Crystal; Theory; Remark; Result
a single Au adatom on Ti(0001) under 1.5% of biaxial tension; transition-state theory on PBEsol; "not checked against measurements; only a scale, as the barrier is under 3 kT"; "single-path hopping rate in the most favorable direction at 250 °C 1.4e+11 s⁻¹; single-path hopping rate in the most favorable direction at 400 °C 2.4e+11 s⁻¹"
single W adatom on Au(111) with both in-plane lattice constants reduced by 1.5%; transition-state theory on r2SCAN+rVV10; "not checked against measurements; the adatom is metastable, as it's lower once it enters or rearranges the surface; only a scale, as the barrier is under 3 kT"; "single-path hopping rate in the most favorable direction at 25 °C 1.5e+11 s⁻¹; single-path hopping rate in the most favorable direction at 100 °C 2.5e+11 s⁻¹; single-path hopping rate in the most favorable direction at 250 °C 4.3e+11 s⁻¹; single-path hopping rate in the most favorable direction at 400 °C 5.9e+11 s⁻¹"